Calculated properties

crystal & symmetry & system & theory & remark & result \\
\hline
Mg3CdTe4 & P-43m & (100) surface & r²SCAN & on (100), next to Mg and Te & dissociative adsorption barrier of gas-phase H₂ (r2SCAN) 1.426 eV; r2SCAN dissociative adsorption energy of H₂ (adjacent fragments) 1.28 eV; TS energy for H₂ bond scission calculated with the r2SCAN meta-GGA 1.43 eV \\
Cu5Sn2Te7 & C2 & (112) surface & r²SCAN & on the Te side of (112), next to Cu & dissociative adsorption barrier of gas-phase H₂ (r2SCAN) 1.05 eV; TS energy for H₂ bond scission calculated with the r2SCAN meta-GGA 1.05 eV \\
WSrBa₂O₆ & C2/m & (110) slab & r²SCAN & on (110), with the saddle 0.09 eV below the gas & dissociative adsorption barrier of gas-phase H₂ (r2SCAN) 0 eV \\
Mg₂Sc₆O & Fm3̄m & (111) slab & the study of a molecule's splitting in DFT (r2SCAN, on a path from the gas that only a learned potential relaxed) & on (111) & dissociative adsorption barrier of gas-phase H₂ (r2SCAN) 0 eV \\